* amorphous InGaZnO4 (cooled at 3 K/ps), O atom (bonded to 2 In and 1 Ga; 2.82 Å from the defect) at an O vacancy holding one H (charge -1; as H on metal; the missing O was bonded to 1 Ga and 2 Zn; nearest metals Ga at 1.8 Å, Zn at 2.0 Å, Zn at 2.7 Å, Ga at 3.0 Å and Ga at 3.3 Å): r2SCAN (remark: not checked against measurements; a learned potential made the glass; metals trap two of the electrons, and in HSE06 such forms are almost never as stable as charge +1; includes a lasting rearrangement of the glass; without the cell's charged background, about 0.2 eV higher per unit of positive charge; with the core hole its sign may differ) initial-state chemical shift of the O 1s binding energy from its mean in the defect-free film 0.02 eV, initial-state contribution to the O 1s binding energy shift, referenced to the same atom with no defect present 0.03 eV